{"compound": "Ir thermal ALD (Ir(EtCp)(COD)/purge/HCOOH/purge) on Ir(100)", "system": "doses: 10 Pa for 2 s then 100 Pa for 10 s, with 5 s purges, cod: 1,5-cyclooctadiene", "method": "a mean-field microkinetic model on r2SCAN+rVV10//rev-vdW-DF2 (worse than guessing on published processes)", "remark": "this model missed its lab check; the model has no sink for the precursor's carbon, so any that stays limits growth; self-limited growth, with solid C favoured", "net Ir gain per ALD cycle at a substrate temperature of 400 °C [atoms/nm²]": 0.52}